First-principles data

[PET-OMat-S (machine-learned potential)] orthorhombic V2Mn3Al [Cmmm]: lowest optical phonon at the zone centre (negative if imaginary) = 169.3 cm⁻¹
[PBEsol] orthorhombic Ag2SOH2 [Pmn21]: lowest optical phonon at the zone centre (negative if imaginary) = 22.78 cm⁻¹
[r²SCAN] SnSi5 [I-4m2], +2.4% uniaxial strain along [110]: lowest optical phonon at the zone centre (negative if imaginary) = 92.83 cm⁻¹, mean lattice thermal conductivity at 300 K = 47.55 W/(m K), lattice thermal conductivity across the c axis at 300 K = 56.20 W/(m K), mean lattice thermal conductivity at 300 K with a single isotope of each element = 52.06 W/(m K)
[HSE06] half-Heusler TaCoSn [F-43m]: lowest optical phonon at the zone centre (negative if imaginary) = 186.2 cm⁻¹